Within MS2, triclinic Sc2AsPS8 (P1) (remark: doubtful: it includes the strain energy of another functional's geometry) is found to have an alloy formation enthalpy from the P-1 parent compounds ScPS4 and ScAsS4 of 1.965 meV/atom.